hexagonal ZnRbAs (space group P6_3/mmc, No. 194)
functional: LDA
mean electron mass: 0.04 electron masses

orthorhombic AgMgCsS2 (space group Cmme, No. 67)
functional: GGA-PBEsol
bulk modulus: 23 GPa

Y2AsTe (space group R-3m), on the lattice of Y2PTe
functional: GGA-PBEsol
resistivity times mean free path, ρλ (in the basal plane): 15.62 10⁻¹⁶ Ω m²
resistivity times mean free path, ρλ (along c): 33.27 10⁻¹⁶ Ω m²

tetragonal In3SbAs2 (space group I-4m2, No. 119)
functional: LDA
energy of formation: -0.16 eV per atom